DFT results

Q: What does HSE06 give for a (100)-oriented surface of Cs2HgClBr3 in No. 71 (slab thickness = 8.2 Å)?
A: The calculated smallest direct gap is 3.120 eV.

Q: What does r2SCAN+SOC give for Bi substituting for Sb in Mg2RhNiSb2 in C2/c (1 in 8)?
A: The substitution energy is 0.76 eV.

Task: estimate the r2SCAN result for the (311) surface of W in Pm-3n (5.1 Å film).
Answer: surface energy 3.78 J/m²
In experiments on W (Im-3m), the mean surface energy is 2.9 J/m².

Task: estimate the r2SCAN+rVV10 result for a (001)-oriented surface of γ-MnO2 in No. 12 (slab thickness = 15.0 Å) (remark: not the ground state).
Answer: largest spin moment on one atom 2.682 μB

Q: What does rev-vdW-DF2 give for Lu_Te in hexagonal GaTe in No. 194 (x_Lu = 6.25%)?
A: The density of states within about 0.4 eV of the Fermi level is 0.175 states/eV per atom.

Task: estimate the PBEsol result for Sr2CaAu2 in No. 127.
Answer: elastic constant C33 51.48 GPa, elastic constant C44 22.49 GPa, Poisson's ratio (Hill average) 0.315, longitudinal speed of sound in a polycrystal 3.001 km/s, transverse speed of sound in a polycrystal 1.559 km/s and elastic Debye temperature 168.3 K

Q: What does PBEsol give for Al substituting for B in CaB12Sn in Fm-3m (1 in 48)?
A: The substitution energy is 3.08 eV.

Task: estimate the PBEsol result for BaAu2Al3 in No. 12.
Answer: calculated band gap 0.00 eV